First-principles data

HSE06 hybrid DFT run on C on Si's site near the interface of nitrided SiO2 on 4H-SiC(11-20), 0.9 Å into the 4H-SiC from interface 2, at a site bonded to 1 C + 2 N + 1 O (remark: one site in one model; this method missed its lab check) finished: transition level above valence band of 4H-SiC (+1/0) = 0.00 eV, transition level below conduction band of 4H-SiC (+1/0) = 3.14 eV, transition level above valence band of amorphous SiO2 (+1/0) = 2.60 eV, transition level below conduction band of amorphous SiO2 (+1/0) = 4.88 eV